DFT results

## (1 0 0) Si1 V7 surface (I4/mmm, #139), 6.3 Å slab
r2SCAN results
average distance from each atom to its closest neighbor: 2.484 Å
extent of the slab's atomic coordinates along the surface normal: 4.246 Å
closest atom–atom distance: 2.437 Å

## Cr1 Ir6 Mn1 (P-6m2, #187)
LDA results
average DOS within approximately ±0.4 eV of the Fermi level: 0.939 states/eV per atom
spin polarisation of the electronic states near the Fermi level: 30.81 %
maximum site-projected spin moment: 2.081 μB

## (0 0 1) Au1 In1 Te2 surface (I-42m, #121), 6.9 Å slab
r2SCAN results
EA: 4.06 eV

## (1 1 0) ordered Ta2W0.5Mo2.5 surface (P4/mmm, #123), 9.0 Å slab
PBEsol results
surface energy γ: 3.06 J m⁻²